Simulation summary

According to DFT-r2SCAN, Co$_4$FeGa (C2/m) has a D$_{calc}$ of 8.71 g/cm³, an energy above the lowest-energy combination of other phases of 55 meV atom⁻¹, a cohesive energy of the solid of 4.52 eV atom⁻¹ and a DOS at the Fermi level of 0.68 per eV per atom.
According to r²SCAN+rVV10, Pd$_5$Se$_8$ (F$\bar{4}$3m) has a D$_{calc}$ of 6.84 g/cm³, an energy above the lowest-energy combination of other phases of 49 meV atom⁻¹, a cohesive energy of the solid of 3.66 eV atom⁻¹ and a DOS at the Fermi level of 0.33 per eV per atom.
According to r²SCAN+U, CaFeO$_6$Si$_2$ (C2/c) has a D$_{calc}$ of 3.64 g/cm³ and an energy above the lowest-energy combination of other phases of -8 meV atom⁻¹. In the lab, it shows a density of 3.55 g/cm³ (hedenbergite (monoclinic pyroxene)).
According to DFT-r2SCAN, Hf$_4$N$_6$Y (C2/m) has a D$_{calc}$ of 10.33 g/cm³, an energy above the lowest-energy combination of other phases of 125 meV atom⁻¹, a cohesive energy of the solid of 7.18 eV atom⁻¹ and a DOS at the Fermi level of 0.16 per eV per atom.
According to DFT-r2SCAN, Hg$_4$Se$_3$Te (Pmn2$_1$) has a D$_{calc}$ of 7.81 g/cm³, an energy above the lowest-energy combination of other phases of 13 meV atom⁻¹, a cohesive energy of the solid of 1.70 eV atom⁻¹ and a DOS at the Fermi level of 0.01 per eV per atom.
According to DFT-r2SCAN, BaP$_2$Rh$_2$ (I4/mmm) has a D$_{calc}$ of 6.78 g/cm³, an energy above the lowest-energy combination of other phases of -95 meV atom⁻¹, a cohesive energy of the solid of 5.04 eV atom⁻¹ and a DOS at the Fermi level of 0.66 per eV per atom.
At the DFT-r2SCAN level, Cu$_3$Sb$_4$V$_2$ (P6$_3$/mmc) (no spin) shows a D$_{calc}$ of 7.84 g/cm³, a cohesive energy of the solid of 3.54 eV atom⁻¹ and a DOS at the Fermi level of 0.494 per eV per atom.
At the r²SCAN+rVV10 level, alpha-Bi2O2(SeO3) (Aem2) shows a D$_{calc}$ of 7.61 g/cm³, an energy above the lowest-energy combination of other phases of -52 meV atom⁻¹ and a cohesive energy of the solid of 4.01 eV atom⁻¹.
According to DFT-r2SCAN, calcium tetraborate (Pmn2$_1$) has a D$_{calc}$ of 3.35 g/cm³, an energy above the lowest-energy combination of other phases of 6 meV atom⁻¹ and a cohesive energy of the solid of 6.69 eV atom⁻¹.
According to DFT-r2SCAN, Fe$_2$Sn$_{13}$ (P$\bar{1}$) has a D$_{calc}$ of 6.86 g/cm³, an energy above the lowest-energy combination of other phases of 204 meV atom⁻¹, a cohesive energy of the solid of 3.24 eV atom⁻¹ and a DOS at the Fermi level of 0.44 per eV per atom.
At the DFT-r2SCAN level, orthorhombic tin tungstate shows a D$_{calc}$ of 7.36 g/cm³, an energy above the lowest-energy combination of other phases of 2 meV atom⁻¹ and a cohesive energy of the solid of 5.79 eV atom⁻¹.
According to DFT-r2SCAN, iron monoaluminide (P4/mmm) has a D$_{calc}$ of 5.38 g/cm³, an energy above the lowest-energy combination of other phases of -11 meV atom⁻¹, a cohesive energy of the solid of 4.38 eV atom⁻¹ and a DOS at the Fermi level of 0.23 per eV per atom. When FeAl (Pm-3m) is measured, the density is 5.56 g/cm³.
According to r²SCAN+rVV10, Eu$_2$GaSi (Amm2) has a D$_{calc}$ of 6.41 g/cm³, an energy above the lowest-energy combination of other phases of 11 meV atom⁻¹, a cohesive energy of the solid of 3.79 eV atom⁻¹ and a DOS at the Fermi level of 0.93 per eV per atom.
According to DFT-r2SCAN, YNiGa2 (Cmcm) has a D$_{calc}$ of 6.95 g/cm³, an energy above the lowest-energy combination of other phases of 15 meV atom⁻¹, a cohesive energy of the solid of 4.31 eV atom⁻¹ and a DOS at the Fermi level of 0.35 per eV per atom.
According to DFT-r2SCAN, samarium disilicate (Fd$\bar{3}$m) has a D$_{calc}$ of 6.66 g/cm³ and an energy above the lowest-energy combination of other phases of 247 meV atom⁻¹. When Sm2Si2O7 (phase not stated) is measured, the density is 5.2 g/cm³.
At the r²SCAN+rVV10 level, body-centered cubic vanadium shows a D$_{calc}$ of 6.43 g/cm³, a cohesive energy of the solid of 4.93 eV atom⁻¹ and a DOS at the Fermi level of 1.651 per eV per atom. Experiment gives it a density of 6100 kg/m³ (at STP) and a cohesive energy of 123 kcal/mol, or 5.33 eV per atom (bcc, heat of sublimation).
At the DFT-r2SCAN level, Y2Os (Pnma) shows a D$_{calc}$ of 8.47 g/cm³, an energy above the lowest-energy combination of other phases of 66 meV atom⁻¹, a cohesive energy of the solid of 5.65 eV atom⁻¹ and a DOS at the Fermi level of 0.37 per eV per atom.
At the DFT-r2SCAN level, Ga$_6$O$_{14}$Sr$_5$ (P2$_1$/c) shows a D$_{calc}$ of 4.93 g/cm³, an energy above the lowest-energy combination of other phases of 4 meV atom⁻¹ and a cohesive energy of the solid of 5.19 eV atom⁻¹.
At the DFT-r2SCAN level, Mn8Ge (I4/mmm) (no spin) shows a D$_{calc}$ of 8.72 g/cm³, a cohesive energy of the solid of 2.86 eV atom⁻¹ and a DOS at the Fermi level of 1.142 per eV per atom.
According to DFT-r2SCAN, N$_5$ScZr$_4$ (I4/m) has a D$_{calc}$ of 6.69 g/cm³, an energy above the lowest-energy combination of other phases of 5 meV atom⁻¹, a cohesive energy of the solid of 7.07 eV atom⁻¹ and a DOS at the Fermi level of 0.29 per eV per atom.
At the DFT-r2SCAN level, RhRu (P$\bar{3}$m1) shows a D$_{calc}$ of 12.43 g/cm³, an energy above the lowest-energy combination of other phases of -2 meV atom⁻¹, a cohesive energy of the solid of 5.88 eV atom⁻¹ and a DOS at the Fermi level of 1.02 per eV per atom.
According to DFT-r2SCAN, As$_{12}$Ge$_7$P$_4$RuZn$_8$ (P1) has a D$_{calc}$ of 5.16 g/cm³, an energy above the lowest-energy combination of other phases of 64 meV atom⁻¹ and a cohesive energy of the solid of 3.13 eV atom⁻¹.
At the r²SCAN+U+rVV10 level, inverse spinel NiFe2O4 (Imma) shows a D$_{calc}$ of 5.38 g/cm³ and an energy above the lowest-energy combination of other phases of -21 meV atom⁻¹. In the lab, NiFe2O4 (spinel, Fd-3m) shows a density of 5.38 g/cm³ (298 K).
According to r²SCAN+rVV10, O$_{12}$ReSc$_6$ (R$\bar{3}$) has a D$_{calc}$ of 5.05 g/cm³, an energy above the lowest-energy combination of other phases of 4 meV atom⁻¹ and a cohesive energy of the solid of 7.01 eV atom⁻¹.
At the DFT-r2SCAN level, hexagonal antiperovskite Ba$_3$NSb (P6$_3$/mmc) shows a D$_{calc}$ of 5.46 g/cm³, an energy above the lowest-energy combination of other phases of -123 meV atom⁻¹ and a cohesive energy of the solid of 3.78 eV atom⁻¹.
According to DFT-r2SCAN, Al$_4$CoGe$_2$Y$_2$ (I4/mmm) has a D$_{calc}$ of 4.94 g/cm³, an energy above the lowest-energy combination of other phases of -53 meV atom⁻¹, a cohesive energy of the solid of 4.58 eV atom⁻¹ and a DOS at the Fermi level of 0.20 per eV per atom.
According to r²SCAN+rVV10, lithium cyanamide (I4/mmm) has a D$_{calc}$ of 1.56 g/cm³ and a cohesive energy of the solid of 4.89 eV atom⁻¹. When Li2CN2 (I4/mmm) is measured, the density is 1.51 g/cm³ (tetragonal).
At the DFT-r2SCAN level, In$_3$Ir (Pnma) shows a D$_{calc}$ of 10.66 g/cm³, an energy above the lowest-energy combination of other phases of -24 meV atom⁻¹, a cohesive energy of the solid of 3.85 eV atom⁻¹ and a DOS at the Fermi level of 0.37 per eV per atom.
According to DFT-r2SCAN, KCaBr3 (Pnma) has a D$_{calc}$ of 3.18 g/cm³, an energy above the lowest-energy combination of other phases of -7 meV atom⁻¹ and a cohesive energy of the solid of 3.59 eV atom⁻¹.
At the DFT-r2SCAN level, LaNb3O9 (Cmcm) shows a D$_{calc}$ of 5.33 g/cm³, an energy above the lowest-energy combination of other phases of 50 meV atom⁻¹ and a cohesive energy of the solid of 6.84 eV atom⁻¹.
At the DFT-r2SCAN level, InNa$_6$O$_{36}$Ru$_5$Sr$_{18}$ (P$\bar{3}$) shows a D$_{calc}$ of 5.17 g/cm³, an energy above the lowest-energy combination of other phases of 18 meV atom⁻¹, a cohesive energy of the solid of 5.04 eV atom⁻¹ and a DOS at the Fermi level of 0.41 per eV per atom.
At the DFT-r2SCAN level, Nb$_5$W$_4$ (I4/mmm) shows a D$_{calc}$ of 13.08 g/cm³, an energy above the lowest-energy combination of other phases of 22 meV atom⁻¹, a cohesive energy of the solid of 7.14 eV atom⁻¹ and a DOS at the Fermi level of 0.73 per eV per atom.